Simulation summary

zirconium palladium bismuth antimonide (Zr3Pd4Bi2Sb2) in #121 by r2SCAN meta-GGA => per-axis rms displacement of Zr atoms from equilibrium at 298 K 0.073 Å, per-axis rms displacement of Pd atoms from equilibrium at 298 K 0.081 Å, per-axis rms displacement of Bi atoms from equilibrium at 298 K 0.078 Å, per-axis rms displacement of Sb atoms from equilibrium at 298 K 0.080 Å
Be2(AsO4)(OH)·2H2O in #14 by r²SCAN+rVV10 => per-axis rms displacement of Be atoms from equilibrium at 298 K 0.102 Å, per-axis rms displacement of H atoms from equilibrium at 298 K 0.171 Å, per-axis rms displacement of As atoms from equilibrium at 298 K 0.088 Å, per-axis rms displacement of O atoms from equilibrium at 298 K 0.121 Å
Sr2PtSnO6 in P21/c by r2SCAN meta-GGA => per-axis rms displacement of Sr atoms from equilibrium at 298 K 0.080 Å, per-axis rms displacement of Pt atoms from equilibrium at 298 K 0.050 Å, per-axis rms displacement of Sn atoms from equilibrium at 298 K 0.055 Å, per-axis rms displacement of O atoms from equilibrium at 298 K 0.089 Å
Ba2OsH6 in Fm-3m by r2SCAN meta-GGA => per-axis rms displacement of Ba atoms from equilibrium at 298 K 0.101 Å, per-axis rms displacement of Os atoms from equilibrium at 298 K 0.086 Å, per-axis rms displacement of H atoms from equilibrium at 298 K 0.165 Å